Relaxed structures from a DFT study of the Ga vacancy at the Ga core of the 30° Shockley partial in GaP (F-43m)

They can include metastable forms and reference structures, such as a clean host or a free molecule. Learned potentials proposed many of the starting structures, and made any amorphous part.

The defect in the perfect supercell (Ga287P288, charge +2), relaxed in r2SCAN:
575
Lattice="20.0321 -18.8864 0 20.0321 18.8864 0 0 0 15.4207" pbc="T T T"
P 20.028 -16.533 0.002
Ga 22.256 -15.741 -0.001
P 15.583 -13.381 0.001
Ga 17.809 -12.592 -0.001
P 11.131 -10.232 0.004
Ga 13.358 -9.444 0.001
P 13.357 -7.084 0.001
Ga 8.9 -6.297 0.004
P 35.56 -3.985 0.036
P 8.9 -3.936 0.003
Ga 11.127 -3.151 0
Ga 4.445 -3.148 0.007
P 4.447 -0.786 0.003
P 11.127 -0.789 -0.001
P 37.818 -0.809 0.01
Ga 6.674 0 0
Ga 33.388 -0.004 0.002
P 13.354 2.359 -0.002
P 20.032 2.362 0.004
P 33.387 2.354 -0.001
Ga 15.58 3.142 0.001
Ga 22.259 3.149 0.002
Ga 35.613 3.145 0.002
P 15.582 5.512 0.007
P 22.258 5.51 0.011
P 28.938 5.504 0.003
Ga 17.812 6.297 0.014
Ga 24.485 6.297 0.007
Ga 31.164 6.295 0.002
P 17.804 8.658 0.025
P 24.482 8.657 0.012
Ga 13.376 9.11 0.043
Ga 20.032 9.445 0.021
Ga 26.71 9.442 0.008
P 20.001 11.805 0.027
P 26.703 11.803 0.009
Ga 22.237 12.592 0.013
P 22.246 14.951 0.012
Ga 17.77 15.708 0.019
Ga 20.018 18.876 0.005
Ga 15.187 12.538 0.277
Ga 32.712 -6.351 1.705
P 30.305 -7.055 1.824
Ga 18.924 -15.733 1.929
P 18.927 -13.374 1.926
P 25.608 -13.368 1.922
Ga 14.471 -12.592 1.928
Ga 21.152 -12.586 1.923
P 14.471 -10.232 1.929
P 21.158 -10.225 1.92
P 27.854 -10.211 1.913
Ga 10.017 -9.444 1.932
Ga 16.698 -9.444 1.925
Ga 23.384 -9.437 1.916
Ga 30.073 -9.397 1.934
P 10.013 -7.083 1.933
P 16.699 -7.083 1.925
P 23.407 -7.077 1.907
Ga 12.242 -6.298 1.929
Ga 18.926 -6.295 1.92
Ga 25.642 -6.292 1.895
P 32.328 -3.987 1.889
P 5.558 -3.935 1.934
P 12.241 -3.936 1.928
P 18.921 -3.933 1.923
P 25.608 -3.933 1.907
Ga 14.467 -3.15 1.925
Ga 7.787 -3.15 1.93
Ga 21.146 -3.146 1.918
Ga 27.829 -3.144 1.907
Ga 34.504 -3.103 1.938
P 1.107 -0.786 1.933
P 7.787 -0.787 1.928
P 14.467 -0.788 1.926
P 21.145 -0.785 1.924
P 27.828 -0.788 1.912
P 34.506 -0.76 1.938
Ga 3.335 0.002 1.93
Ga 10.014 -0.003 1.926
Ga 16.692 -0.001 1.926
Ga 23.37 0.003 1.92
Ga 30.061 -0.024 1.906
Ga 36.733 0.011 1.937
P 30.056 2.342 1.917
P 3.34 2.365 1.927
P 10.014 2.362 1.925
P 16.693 2.362 1.931
P 23.37 2.363 1.929
P 36.731 2.368 1.931
Ga 12.24 3.141 1.925
Ga 18.92 3.148 1.932
Ga 32.276 3.145 1.927
Ga 5.567 3.153 1.926
Ga 25.597 3.15 1.925
P 12.242 5.511 1.927
P 18.919 5.51 1.942
P 25.597 5.51 1.934
P 32.276 5.505 1.929
Ga 7.802 6.309 1.926
Ga 14.475 6.264 1.945
Ga 21.147 6.298 1.939
Ga 27.825 6.294 1.93
P 21.142 8.658 1.948
P 27.822 8.655 1.935
Ga 23.37 9.445 1.941
P 23.356 11.806 1.941
Ga 25.588 12.59 1.936
P 18.906 14.951 1.944
Ga 21.136 15.74 1.938
P 14.502 8.653 1.995
Ga 16.733 9.46 1.964
P 16.675 11.805 1.991
Ga 18.902 12.596 1.954
Ga 24.491 -12.585 3.848
P 24.501 -10.222 3.842
Ga 20.04 -9.44 3.847
Ga 26.726 -9.432 3.836
P 20.048 -7.08 3.844
P 26.793 -7.074 3.801
Ga 22.276 -6.293 3.833
Ga 29.053 -6.297 3.751
P 22.264 -3.933 3.842
P 28.96 -3.941 3.817
Ga 31.187 -3.176 3.811
Ga 24.487 -3.145 3.834
P 24.486 -0.785 3.844
P 31.177 -0.808 3.831
Ga 26.711 0.003 3.839
Ga 28.94 3.14 3.844
P 11.14 8.657 3.849
P 20.035 -16.522 3.857
Ga 22.261 -15.734 3.855
P 15.585 -13.375 3.856
P 22.266 -13.373 3.851
Ga 17.812 -12.588 3.854
P 11.13 -10.231 3.859
P 17.814 -10.228 3.852
Ga 13.358 -9.444 3.856
P 13.356 -7.083 3.857
Ga 8.899 -6.297 3.861
Ga 15.584 -6.297 3.853
P 8.899 -3.936 3.859
P 15.581 -3.935 3.853
P 35.615 -3.937 3.864
Ga 11.127 -3.151 3.855
Ga 4.446 -3.148 3.861
Ga 17.806 -3.147 3.85
P 4.447 -0.786 3.858
P 11.126 -0.788 3.854
P 17.805 -0.784 3.855
P 37.84 -0.783 3.864
Ga 0.001 0.004 3.862
Ga 6.674 -0.001 3.855
Ga 13.353 -0.004 3.853
Ga 20.031 0.002 3.852
Ga 33.389 0.012 3.861
P 6.677 2.362 3.853
P 13.353 2.36 3.854
P 20.031 2.364 3.861
P 26.712 2.361 3.85
P 33.389 2.368 3.858
Ga 8.902 3.146 3.853
Ga 15.58 3.141 3.86
Ga 22.257 3.151 3.858
Ga 35.617 3.152 3.858
P 8.907 5.51 3.851
P 15.587 5.506 3.876
P 22.256 5.512 3.867
P 28.939 5.502 3.855
Ga 11.129 6.295 3.857
Ga 17.814 6.294 3.873
Ga 24.483 6.298 3.862
Ga 31.164 6.295 3.856
P 17.812 8.653 3.892
P 24.48 8.659 3.869
Ga 20.037 9.447 3.88
Ga 26.709 9.442 3.864
Ga 13.353 9.461 3.904
P 13.402 11.805 3.862
P 20.02 11.806 3.884
P 26.701 11.803 3.865
Ga 15.618 12.58 3.94
Ga 22.25 12.592 3.872
P 22.25 14.953 3.865
Ga 17.802 15.744 3.873
P 30.068 -7.082 5.736
Ga 25.633 -6.293 5.729
Ga 27.83 -3.149 5.743
Ga 18.923 -15.734 5.784
P 18.925 -13.374 5.782
P 25.599 -13.377 5.777
Ga 14.472 -12.589 5.784
Ga 21.15 -12.587 5.778
P 14.473 -10.229 5.784
P 21.154 -10.226 5.774
P 27.828 -10.229 5.768
Ga 10.017 -9.445 5.788
Ga 16.7 -9.442 5.78
Ga 23.38 -9.439 5.766
P 10.011 -7.084 5.789
P 16.702 -7.082 5.779
P 23.401 -7.079 5.754
Ga 12.241 -6.298 5.785
Ga 18.93 -6.295 5.772
Ga 32.282 -6.286 5.761
P 5.558 -3.935 5.79
P 12.24 -3.936 5.784
P 18.922 -3.933 5.776
P 25.607 -3.934 5.756
P 32.285 -3.932 5.758
Ga 7.786 -3.15 5.786
Ga 14.467 -3.15 5.781
Ga 21.146 -3.146 5.77
Ga 34.51 -3.14 5.783
P 1.112 -0.784 5.79
P 7.786 -0.788 5.784
P 14.466 -0.787 5.782
P 21.146 -0.785 5.778
P 27.828 -0.789 5.761
P 34.503 -0.782 5.785
Ga 3.338 0.002 5.787
Ga 10.013 -0.004 5.782
Ga 16.692 0.001 5.784
Ga 23.371 0.003 5.772
Ga 30.053 -0.005 5.755
Ga 36.728 0.007 5.788
P 3.339 2.363 5.783
P 10.014 2.359 5.78
P 16.691 2.365 5.792
P 23.371 2.363 5.783
P 30.053 2.356 5.772
P 36.729 2.366 5.786
Ga 5.564 3.148 5.781
Ga 12.239 3.143 5.782
Ga 18.919 3.149 5.791
Ga 25.597 3.151 5.778
Ga 32.276 3.153 5.784
P 12.243 5.506 5.781
P 18.918 5.51 5.804
P 25.596 5.511 5.789
P 32.277 5.512 5.785
Ga 7.79 6.296 5.776
Ga 14.466 6.294 5.8
Ga 21.145 6.299 5.798
Ga 27.826 6.292 5.785
P 14.477 8.653 5.81
P 21.142 8.66 5.809
P 27.822 8.653 5.791
Ga 10.018 9.445 5.768
Ga 16.701 9.447 5.818
Ga 23.369 9.446 5.8
P 23.356 11.806 5.806
Ga 18.931 12.597 5.824
Ga 25.588 12.59 5.795
P 18.919 14.956 5.8
Ga 21.144 15.743 5.795
P 16.714 11.804 5.861
Ga 28.922 -6.286 7.64
P 20.032 -16.524 7.713
Ga 22.258 -15.738 7.71
P 15.585 -13.375 7.712
P 22.259 -13.377 7.707
Ga 17.812 -12.589 7.71
Ga 24.483 -12.591 7.703
P 11.131 -10.231 7.715
P 17.814 -10.229 7.708
P 24.485 -10.23 7.698
Ga 13.359 -9.444 7.712
Ga 20.041 -9.442 7.703
Ga 26.706 -9.443 7.688
P 13.358 -7.083 7.712
P 20.048 -7.081 7.698
P 26.709 -7.082 7.676
Ga 8.896 -6.298 7.718
Ga 15.587 -6.297 7.707
Ga 22.277 -6.294 7.686
P 8.898 -3.936 7.715
P 15.582 -3.935 7.708
P 22.262 -3.934 7.695
P 28.933 -3.929 7.677
P 35.612 -3.929 7.72
Ga 11.126 -3.151 7.712
Ga 4.447 -3.149 7.719
Ga 17.808 -3.148 7.705
Ga 24.484 -3.146 7.683
Ga 31.152 -3.13 7.662
P 4.447 -0.788 7.715
P 11.126 -0.788 7.71
P 17.807 -0.786 7.71
P 24.486 -0.787 7.697
P 31.162 -0.778 7.691
P 37.837 -0.784 7.717
Ga 0 0.003 7.716
Ga 6.674 -0.003 7.712
Ga 13.353 -0.004 7.709
Ga 20.033 0.001 7.708
Ga 26.71 0.004 7.688
Ga 33.389 0.007 7.707
P 6.675 2.359 7.709
P 13.353 2.36 7.71
P 20.032 2.364 7.718
P 26.711 2.362 7.704
P 33.389 2.364 7.711
Ga 8.9 3.144 7.707
Ga 28.94 3.142 7.704
Ga 15.576 3.153 7.72
Ga 22.259 3.15 7.713
Ga 35.616 3.152 7.712
P 8.902 5.506 7.703
P 15.576 5.52 7.732
P 22.256 5.512 7.724
P 28.939 5.504 7.712
Ga 11.124 6.292 7.703
Ga 17.805 6.299 7.732
Ga 24.484 6.298 7.719
Ga 31.165 6.295 7.714
P 11.129 8.654 7.696
P 17.801 8.66 7.749
P 24.479 8.659 7.727
Ga 20.029 9.448 7.738
Ga 26.708 9.441 7.72
Ga 13.349 9.45 7.722
P 13.355 11.808 7.707
P 26.697 11.803 7.726
Ga 22.247 12.592 7.74
P 22.251 14.953 7.725
Ga 17.807 15.745 7.724
P 20.016 11.808 7.762
Ga 15.577 12.602 7.763
Ga 18.92 -15.738 9.64
P 18.922 -13.377 9.638
P 25.594 -13.379 9.632
Ga 14.472 -12.592 9.64
Ga 21.148 -12.59 9.635
P 14.473 -10.231 9.64
P 21.151 -10.229 9.633
P 27.815 -10.232 9.62
Ga 10.018 -9.444 9.643
Ga 16.7 -9.444 9.636
Ga 23.376 -9.442 9.627
Ga 30.031 -9.443 9.602
P 10.014 -7.083 9.643
P 16.703 -7.083 9.634
P 23.379 -7.082 9.623
P 30.024 -7.082 9.571
Ga 12.243 -6.297 9.639
Ga 18.932 -6.296 9.629
Ga 25.599 -6.289 9.606
Ga 32.219 -6.259 9.577
P 5.556 -3.936 9.648
P 12.241 -3.936 9.639
P 18.924 -3.935 9.632
P 25.59 -3.931 9.615
P 32.266 -3.915 9.591
Ga 7.785 -3.151 9.643
Ga 14.468 -3.15 9.636
Ga 21.149 -3.148 9.627
Ga 27.803 -3.131 9.592
Ga 34.498 -3.138 9.635
P 1.106 -0.788 9.645
P 7.786 -0.789 9.64
P 14.467 -0.788 9.636
P 21.148 -0.788 9.633
P 27.819 -0.778 9.62
P 34.498 -0.783 9.639
Ga 3.334 -0.002 9.642
Ga 10.012 -0.004 9.638
Ga 16.693 0 9.638
Ga 23.373 0 9.628
Ga 30.047 -0.003 9.623
Ga 36.725 0.004 9.642
P 3.336 2.36 9.639
P 10.013 2.36 9.636
P 16.693 2.364 9.643
P 23.373 2.361 9.638
P 30.052 2.356 9.636
P 36.726 2.362 9.641
Ga 5.561 3.145 9.635
Ga 12.239 3.142 9.635
Ga 25.599 3.148 9.634
Ga 32.277 3.146 9.64
Ga 18.919 3.152 9.646
P 12.239 5.508 9.632
P 25.598 5.508 9.643
P 32.277 5.506 9.642
Ga 7.785 6.291 9.626
Ga 27.826 6.292 9.641
P 27.823 8.653 9.646
P 18.915 5.516 9.66
Ga 14.454 6.315 9.655
Ga 21.144 6.3 9.654
P 14.45 8.693 9.672
P 21.136 8.662 9.666
Ga 23.365 9.446 9.656
Ga 16.686 9.456 9.673
P 16.64 11.812 9.72
P 23.344 11.806 9.674
Ga 18.885 12.594 9.689
Ga 25.58 12.589 9.657
P 18.907 14.952 9.656
Ga 21.137 15.739 9.651
Ga 26.713 -9.439 11.547
P 26.714 -7.079 11.542
Ga 28.916 -6.259 11.47
P 28.908 -3.915 11.524
Ga 31.126 -3.153 11.495
Ga 24.483 -3.144 11.549
P 11.113 8.648 11.533
P 20.03 -16.528 11.569
Ga 22.256 -15.739 11.566
P 15.583 -13.383 11.569
P 22.261 -13.378 11.564
Ga 17.809 -12.593 11.566
Ga 24.486 -12.59 11.56
P 11.132 -10.231 11.57
P 17.812 -10.232 11.565
P 24.491 -10.228 11.558
Ga 13.359 -9.444 11.567
Ga 20.038 -9.444 11.561
P 13.358 -7.084 11.566
P 20.044 -7.083 11.56
Ga 8.9 -6.297 11.571
Ga 15.587 -6.297 11.562
Ga 22.27 -6.295 11.556
P 8.9 -3.936 11.57
P 15.583 -3.936 11.563
P 22.261 -3.935 11.556
P 35.598 -3.934 11.572
Ga 4.441 -3.152 11.575
Ga 11.127 -3.151 11.566
Ga 17.809 -3.149 11.56
P 4.444 -0.79 11.571
P 11.127 -0.788 11.565
P 17.808 -0.787 11.564
P 24.484 -0.786 11.557
P 31.161 -0.799 11.558
P 37.829 -0.789 11.573
Ga 6.671 -0.004 11.567
Ga 13.354 -0.005 11.564
Ga 20.034 -0.001 11.562
Ga 26.708 0.003 11.553
Ga 33.385 -0.007 11.566
Ga 40.058 -0.001 11.572
P 6.673 2.359 11.564
P 13.354 2.359 11.563
P 20.033 2.361 11.57
P 26.711 2.361 11.563
P 33.387 2.352 11.569
Ga 8.898 3.142 11.562
Ga 15.578 3.147 11.57
Ga 22.26 3.148 11.567
Ga 28.938 3.144 11.564
Ga 35.613 3.143 11.57
P 8.899 5.508 11.556
P 15.579 5.517 11.571
P 22.259 5.509 11.576
P 28.939 5.504 11.569
Ga 11.121 6.279 11.553
Ga 17.805 6.309 11.589
Ga 24.486 6.296 11.572
Ga 31.164 6.295 11.568
P 17.789 8.674 11.606
P 24.482 8.656 11.579
Ga 26.71 9.441 11.574
Ga 13.301 9.474 11.585
Ga 20.02 9.453 11.593
P 19.959 11.811 11.637
P 26.704 11.802 11.577
P 13.23 11.882 11.585
Ga 22.21 12.59 11.603
P 22.24 14.95 11.582
Ga 17.798 15.741 11.58
Ga 15.536 12.603 11.67
P 30.124 -7.004 13.381
P 32.228 -4.058 13.409
Ga 10.053 9.474 13.447
Ga 18.912 -15.749 13.496
P 18.919 -13.385 13.494
P 25.609 -13.364 13.488
Ga 14.471 -12.592 13.495
Ga 21.146 -12.594 13.491
P 14.471 -10.232 13.495
P 21.153 -10.231 13.489
P 27.852 -10.193 13.479
Ga 10.018 -9.444 13.497
Ga 16.698 -9.444 13.492
Ga 23.378 -9.442 13.486
P 10.015 -7.084 13.498
P 16.7 -7.083 13.491
P 23.392 -7.081 13.485
Ga 12.244 -6.298 13.494
Ga 18.927 -6.296 13.487
Ga 25.619 -6.289 13.48
P 32.264 -6.318 13.48
P 5.557 -3.936 13.501
P 12.242 -3.936 13.493
P 18.922 -3.935 13.488
P 25.599 -3.931 13.478
Ga 7.786 -3.15 13.497
Ga 14.469 -3.151 13.491
Ga 34.492 -3.204 13.511
Ga 21.147 -3.147 13.485
Ga 27.817 -3.141 13.474
P 1.102 -0.792 13.501
P 7.786 -0.788 13.494
P 14.467 -0.788 13.491
P 21.146 -0.786 13.489
P 27.822 -0.785 13.482
P 34.471 -0.833 13.498
Ga 3.332 -0.001 13.497
Ga 10.013 -0.005 13.492
Ga 16.693 -0.002 13.491
Ga 23.37 0.002 13.486
Ga 30.049 -0.009 13.485
Ga 36.707 -0.026 13.502
P 36.715 2.34 13.497
P 3.34 2.363 13.493
P 10.013 2.359 13.49
P 16.694 2.362 13.495
P 23.372 2.362 13.494
P 30.052 2.351 13.491
Ga 12.239 3.135 13.49
Ga 18.921 3.148 13.497
Ga 25.598 3.149 13.492
Ga 32.276 3.147 13.494
Ga 5.567 3.154 13.491
P 12.237 5.505 13.484
P 18.919 5.51 13.507
P 25.598 5.509 13.499
P 32.276 5.506 13.496
Ga 7.804 6.315 13.481
Ga 14.462 6.273 13.497
Ga 21.147 6.298 13.505
Ga 27.826 6.293 13.497
P 14.47 8.677 13.484
P 21.14 8.658 13.512
P 27.823 8.654 13.501
Ga 23.368 9.443 13.507
Ga 16.695 9.489 13.537
P 23.355 11.803 13.511
Ga 25.587 12.589 13.503
P 18.887 14.945 13.515
Ga 21.126 15.731 13.508
Ga 18.793 12.588 13.574
P 16.491 11.831 13.683
P 22.265 -13.377 15.417
Ga 24.491 -12.586 15.415
P 17.812 -10.231 15.419
P 24.503 -10.223 15.41
Ga 20.038 -9.442 15.415
Ga 26.728 -9.431 15.412
P 20.044 -7.081 15.414
P 26.787 -7.074 15.386
Ga 15.584 -6.297 15.418
Ga 22.271 -6.294 15.41
Ga 29.032 -6.285 15.412
P 15.582 -3.936 15.419
P 22.262 -3.933 15.412
P 28.943 -3.935 15.396
Ga 31.176 -3.205 15.413
Ga 17.807 -3.148 15.416
Ga 24.485 -3.144 15.408
P 17.806 -0.786 15.419
P 24.484 -0.785 15.413
P 31.178 -0.833 15.392
Ga 13.354 -0.005 15.419
Ga 20.032 0.001 15.417
Ga 26.708 0.003 15.411
P 6.678 2.365 15.419
P 26.711 2.362 15.419
Ga 8.904 3.146 15.417
Ga 28.939 3.143 15.418
P 8.903 5.517 15.414
Ga 11.13 6.273 15.412
P 11.114 8.675 15.409
